At the DD-r²SCAN level, the Ta-Ba pair (Ta_Hf–Ba_Hf) in monoclinic hafnium oxide (M_tot = 0 μ_B at q = +1, M_tot = 1 μ_B at q = 0) (remark: one charge is never the lowest (negative U)) shows a ΔQ (+1/0) of 4.47 amu^½ Å and a maximum ionic displacement between the +1 and 0 charge states of 0.42 Å.